HISS run on Ba₉Ga₄ (001) (I4/m), 8.4-Å-thick slab finished: average DOS within approximately ±0.2 eV of the Fermi level = 0.818 states/eV per atom
HISS run on RuRhNi₂Al₄ (P4/mmm), Cu at the Ru position, 1 of 4 replaced finished: average DOS within approximately ±0.4 eV of the Fermi level = 0.292 states/eV per atom
MS0 run on LaSc₃O₆ (R3), Sr at the La position, 1 of 4 replaced finished: net magnetic moment of the simulation cell (spin only) = 0.999 μ_B, maximum site-projected spin moment = 0.094 μ_B
DFT (LDA) run on ScPoBr (Pmmn), nanosheet, 1L finished: ionization energy = 4.9 eV
hybrid DFT (HSE06) run on Sr₂Ag₂ZrS₅ (C2/m) finished: calculated energy gap = 1.2 eV
r²SCAN+rVV10 run on wolframite-type ScTaO4 (P2/c), Cr substituting for Sc, 1 in 4 finished: net magnetic moment of the simulation cell (spin only) = 3 μ_B, maximum site-projected spin moment = 2.574 μ_B
BEEF-vdW run on MgCdZn₂Te₄ (112̄0) (R3m), 11.0-Å-thick slab (remark: doubtful: it includes the strain energy of another functional's geometry) finished: surface energy per unit area = 0.3 J/m^2
SevenNet-l3i5 (machine-learned potential) run on Ca₄La₃YIr₄Zn₄ (C2) finished: modulus of rigidity (Hill average) = 19.59 GPa, Hill-averaged Young's modulus = 53.00 GPa, maximum zone-centre vibrational frequency of the computational cell = 192.7 cm-1, mixing energy relative to CaLaIrZn and CaYIrZn in the Amm2 structure = 0.758 meV/atom, Poisson's ratio from the Hill-averaged bulk and shear moduli = 0.352, speed of sound (longitudinal, polycrystalline) = 3.469 km/s
DFT (r2SCAN) run on NiAu₃As₈ (R3̄) finished: unit-cell parameter a = 8.657 Å, cell length c = 10.59 Å
rMS-RPBEl run on Lu₂Au₂In (P4/mbm) (remark: doubtful) finished: average DOS within approximately ±0.2 eV of the Fermi level = 0.540 states/eV per atom
r²SCAN+rVV10 run on Co₂CuAl₂ (R3̄m), Ga at the Co position, 1 of 14 replaced finished: average DOS within approximately ±0.4 eV of the Fermi level = 0.564 states/eV per atom, spin polarization P close to the Fermi level = -41.29 %, maximum site-projected spin moment = 1.634 μ_B
DFT (PBEsol) run on Hf5NbPd4Al6 (Amm2) finished: formation energy per atom = -0.5 eV per atom
vdW-DF2 run on Fe₃Sn (P6₃/mmc), Zn at the Sn position, 1 of 6 replaced finished: average DOS within approximately ±0.4 eV of the Fermi level = 0.636 states/eV per atom, spin polarization P close to the Fermi level = -22.69 %, net magnetic moment of the simulation cell (spin only) = 39.95 μ_B, maximum site-projected spin moment = 2.297 μ_B
hybrid DFT (HSE06) run on Ti₂PtCuAl₂ (112̄0) (P6̄m2), 6.5-Å-thick slab finished: work function = 4.8 eV
HISS run on Ac₂Cu₂O₅ (110) (C2/m), 7.8-Å-thick slab finished: conduction band minimum below the vacuum level = 2.2 eV
DFT (PBEsol) run on Ti₆N₅ (C2/m) finished: average DOS within approximately ±0.4 eV of the Fermi level = 0.401 states/eV per atom
HISS run on V3W2Al (P4/mmm), (110) surface, 8.8 Å film finished: calculated energy gap = 0.0 eV
PET-MAD-S 1.6 (machine-learned potential) run on Nb5VMo6Si4 (C2) finished: transverse elastic wave velocity in the polycrystal = 3.775 km/s, Debye temperature (elastic) = 502.9 K
DFT (r2SCAN) run on Al₈Ge (I4/mmm) (remark: doubtful) finished: average DOS within approximately ±0.4 eV of the Fermi level = 0.412 states/eV per atom
DFT (r2SCAN) run on Ba₂Y₂Ge₂O (100) (I4/mmm), 11.6-Å-thick slab finished: surface energy per unit area = 1.1 J/m^2
DFT (r2SCAN) run on TiCr₂ (Fd3̄m), Ag at the Ti position, 1 of 8 replaced finished: average DOS within approximately ±0.4 eV of the Fermi level = 0.823 states/eV per atom
DFT (LDA) run on MgGa₅ (100) (C2/m), 9.1-Å-thick slab (remark: doubtful) finished: average DOS within approximately ±0.2 eV of the Fermi level = 0.302 states/eV per atom
SevenNet-l3i5 (machine-learned potential) run on Ba2Au2Sn (Immm) finished: cell volume per atom = 32 Å³/atom
hybrid DFT (HSE06) run on Sc2HfIr9 (P4/mmm), neutral N interstitial, 24-atom cell finished: average DOS within approximately ±0.4 eV of the Fermi level = 0.492 states/eV per atom